DFT results

Task: estimate the LDA result for CaMgRb2I6 (space group Pm, no. 6).
Answer: theoretical band gap 2.7 eV

Q: What does LDA give for Rb5NaC2O6F2 (space group Pm)?
A: The mean electron mass is 0.56 electron masses.

Q: What does r2SCAN give for Ga2S3 (space group Imm2, no. 44) (under biaxial strain of +1% in the (001) plane)?
A: The longest distance from S to its first shell of neighbours is 2.329 Å and the strain normal to the (001) plane is -0.836 %.

Q: What does MS2 give for CaPtSiGe2 (space group I4mm, no. 107)?
A: The density of states within about 0.2 eV of the Fermi level is 0.321 states/eV per atom.

Task: estimate the PBEsol result for Ba2SnPb3O6 (space group P1, no. 1).
Answer: longitudinal speed of sound in a polycrystal 2.848 km/s, transverse speed of sound in a polycrystal 1.528 km/s and elastic Debye temperature 184.3 K

Task: estimate the SevenNet-0 (machine-learned potential) result for RbKLaYO4 (space group P2/m, no. 10).
Answer: bulk modulus 72 GPa

Task: estimate the PBEsol result for Sc4BiSb3Te4 (space group I4mm, no. 107).
Answer: energy of formation -0.8 eV per atom

Q: What does r2SCAN give for ZrWV4 (space group F-43m, no. 216)?
A: The volume is 15 Å³ per atom.

Task: estimate the MACE-MPA-0 (machine-learned potential) result for paramontroseite VO2 (ε_biax = +2% in the (001) plane, all other strains zero) (remark: doubtful: it relaxed to a cell whose proportions differ from the given one's by over 8%; without LO-TO splitting).
Answer: top optical phonon 675 cm⁻¹
As measured, unstrained VO2 (low-temperature phase, P21/c) has a highest zone-centre phonon of 710 cm⁻¹ (infrared-active, E perpendicular to a_m, infrared spectroscopy).

Task: estimate the PBEsol result for LiCu3 (space group Pm-3m, no. 221) (remark: without LO-TO splitting).
Answer: top optical phonon 436 cm⁻¹

Task: estimate the HSE06 result for La2InGa (space group P4/mmm, no. 123).
Answer: elastic constant C13 43.83 GPa, elastic constant C33 73.03 GPa, elastic constant C44 42.95 GPa, Poisson's ratio (Hill average) 0.276, longitudinal speed of sound in a polycrystal 3.695 km/s and transverse speed of sound in a polycrystal 2.055 km/s

Q: What does HSE06 give for Hf2SnSb3 (space group P-4m2, no. 115) (under biaxial strain of +2.25% in the (100) plane) (remark: without LO-TO splitting)?
A: The top optical phonon is 196 cm⁻¹.